| Compound | Symmetry | Case | Method | Remark | Result |
|---|---|---|---|---|---|
| NiAg2Mn2O6 | R3 | - | r2SCAN meta-GGA | doubtful | orientationally averaged effective hole mass (harmonic average) 5.172 m₀ |
| trigonal BGaN2 | P3m1 | under biaxial strain of +1% in the (0001) plane | WC | - | orientationally averaged effective hole mass (harmonic average) 0.695 m₀ |
| rhombohedral HgO2Zn | R-3m | under biaxial strain of -2.4% in the (10-10) plane | DFT (PBEsol) | doubtful: a label or description may not fit the structure that was computed | orientationally averaged effective hole mass (harmonic average) 1.092 m₀; total energy per atom referenced to zero strain 11.58 meV/atom; mean in-plane stress (negative in compression) -5.322 GPa |
| triclinic C4H5N3O2 | P1 | -1% uniaxial strain parallel to [010] | SOGGA | - | orientationally averaged effective hole mass (harmonic average) 1.704 m₀ |
| monoclinic C10H24P2O4 | C2/m | 2 GPa | mBEEF | doubtful | orientationally averaged effective hole mass (harmonic average) 2.466 m₀ |
| rhombohedral La2STe2 | R-3m | under biaxial strain of +1.5% in the (0001) plane | TASK | - | orientationally averaged effective hole mass (harmonic average) 1.495 m₀ |
| orthorhombic AlAs3Ga4Sb2 | Imm2 | 2 GPa | DFT (PBEsol) | - | orientationally averaged effective hole mass (harmonic average) 0.078 m₀ |
| triclinic C11H8BrN3O | P-1 | 1 GPa | rev-vdW-DF2 | doubtful | orientationally averaged effective hole mass (harmonic average) 2.289 m₀ |
| trigonal F2O6P2Si | P-3 | - | HSE06+D3 | doubtful | orientationally averaged effective hole mass (harmonic average) 2.574 m₀ |
| rhombohedral As2BaNa4 | R-3m | under biaxial strain of +3% in the (10-10) plane | HLE16 | - | orientationally averaged effective hole mass (harmonic average) 0.504 m₀ |
| HfSnS4 | P-4m2 | - | DFT (PBEsol) | - | orientationally averaged effective hole mass (harmonic average) 0.639 m₀ |
| orthorhombic Ba3O7Ti2 | Imm2 | under biaxial strain of -1% in the (010) plane | DFT (PBEsol) | doubtful | orientationally averaged effective hole mass (harmonic average) 1.182 m₀ |
| monoclinic AsBiO2Sr2Te3 | Cm | - | DFT (PBEsol) | - | orientationally averaged effective hole mass (harmonic average) 0.238 m₀ |
| gamma-Ge3N4 | Fd-3m | under biaxial strain of -2.4% in the (110) plane | mBJ | - | orientationally averaged effective hole mass (harmonic average) 0.946 m₀; median optical transition energy 9.850 eV |
| rhombohedral K2LiRb3Sb2 | R-3m | - | r2SCAN meta-GGA | doubtful | orientationally averaged effective hole mass (harmonic average) 1.407 m₀ |
| CaGe4O9 | C2 | - | WC | doubtful | orientationally averaged effective hole mass (harmonic average) 4.572 m₀ |
| CsSrCO3F | P-6m2 | -1% biaxial strain in the (11-20) plane | HSE06 hybrid DFT | doubtful | orientationally averaged effective hole mass (harmonic average) 2.161 m₀ |
| NaBa2Fe2N3 | C2/c | - | r2SCAN meta-GGA | doubtful | orientationally averaged effective hole mass (harmonic average) 0.976 m₀ |
| triclinic C18H12F4 | P-1 | - | rVV10 | doubtful: the cell isn't fully relaxed | orientationally averaged effective hole mass (harmonic average) 0.576 m₀ |
| rhombohedral CuS2Sc | R-3m | - | mBEEF | - | orientationally averaged effective hole mass (harmonic average) 0.562 m₀ |
| monoclinic C10H8BrN3O2 | P2_1/m | under biaxial strain of +1% in the (001) plane | HSE06+D3(BJ) | doubtful: the k-points may have missed a band edge, or a crossing of bands | orientationally averaged effective hole mass (harmonic average) 4.484 m₀ |
| orthorhombic Cd3PbSeTe3 | Pmm2 | - | DFT (PBEsol) | doubtful | orientationally averaged effective hole mass (harmonic average) 0.848 m₀ |
| triclinic C34H20F4O2 | P-1 | 3 GPa | r2SCAN+D3(BJ) | doubtful | orientationally averaged effective hole mass (harmonic average) 1.360 m₀ |
| tetragonal CSe2 | P4_2/mnm | 1.5 GPa | TASK | doubtful | orientationally averaged effective hole mass (harmonic average) 0.714 m₀ |
| Ba3Sc2Cu2O5S2 | I4/mmm | - | DFT (PBEsol) | - | orientationally averaged effective hole mass (harmonic average) 1.099 m₀ |
| triclinic C9Fe3O9Te2 | P-1 | - | HSE06 hybrid DFT | doubtful | orientationally averaged effective hole mass (harmonic average) 3.091 m₀ |
| rhombohedral CaGdPTe | R3m | - | HSE12 | - | orientationally averaged effective hole mass (harmonic average) 0.255 m₀; largest atomic spin magnetic moment 7.055 μ_B |
| trigonal HfPtS3Te | P3m1 | - | r2SCAN+rVV10 | - | orientationally averaged effective hole mass (harmonic average) 1.911 m₀ |
| tetragonal AsGaS4 | I-4 | - | DFT (PBEsol) | doubtful | orientationally averaged effective hole mass (harmonic average) 0.849 m₀ |
| orthorhombic Cd2Hg2MgTe5 | Imm2 | - | TPSS | - | orientationally averaged effective hole mass (harmonic average) 0.137 m₀ |
| monoclinic PtS3SeTi | Pm | - | DFT (PBEsol) | - | orientationally averaged effective hole mass (harmonic average) 0.788 m₀ |
| rhombohedral Bi2CdS4 | R-3m | +1.5% uniaxial strain parallel to [1-100] | r2SCAN+D3(BJ) | - | orientationally averaged effective hole mass (harmonic average) 1.429 m₀; total energy per atom referenced to zero strain 1.244 meV/atom; uniaxial stress (tension positive) 1.137 GPa |